| formula | symmetry | functional | remark | excess enthalpy over a mechanical mixture of I4/mcm Hf2Pb and I4/mcm Hf2Al [meV/atom] |
|---|---|---|---|---|
| Hf4AlPb | I422 | LDA | doubtful | -10.35 |